Simulation summary

We ran PBEsol on Ru in Fm-3m (in shear on (001) along [100], other stresses relaxed) (remark: not checked against measurements; in r2SCAN an instability sets in before the peak) and found that its engineering shear strain at the peak stress is 21.9 %. We ran r²SCAN on hexagonal beryllium (Be) in P63/mmc, No. 194 (fully relaxed (0001)[1-100] shear deformation) (remark: not checked against measurements) and found that its engineering shear strain at the peak stress is 14 %. We ran PBEsol on cubic gallium antimonide (GaSb) in F-43m, No. 216 (fully relaxed (111)[-1-12] shear deformation) (remark: not checked against measurements) and found that its engineering shear strain at the peak stress is 24.5 %. When cubic gold (Au) in Fm-3m, No. 225 (fully relaxed (111)[1-10] shear deformation) is calculated with r²SCAN (remark: not checked against measurements; so low a stress is rough, and there may be a later peak), the engineering shear strain at the peak stress is 8.3 %. When hexagonal niobium disilicide (NbSi2) in P6222, No. 180 (C40, [01-10](0001) shear, all other σ_ij = 0) is calculated with r²SCAN (remark: not checked against measurements), the engineering shear strain at the peak stress is 21 %. When LiF in Fm-3m (in shear on (001) along [110], other stresses relaxed) is calculated with PBEsol (remark: not checked against measurements), the engineering shear strain at the peak stress is 22.6 %. When tetragonal magnesium fluoride (MgF2) in P42/mnm, No. 136 (rutile-type lattice, shear plane (110), shear direction [001], with relaxation of all other stresses) is calculated with r²SCAN (remark: not checked against measurements), the engineering shear strain at the peak stress is 24.5 %.